| Crystal | Case | Functional | Remark | Φ_coated − Φ_uncoated [eV] |
|---|---|---|---|---|
| bare Al(111) | ordered monolayer of the phosphonic acid C11H25O4P (R-PO(OH)2 → RPO3H* + ½ H2, R = 11-hydroxyundecyl), 4.84 molecules per nm², 1 per cell | rev-vdW-DF2 | this kind of calculation missed its lab check; such changes were mostly too negative; a thicker slab binds a little more weakly; its size may be too small, as electrons can leak through the layer | -2.48 |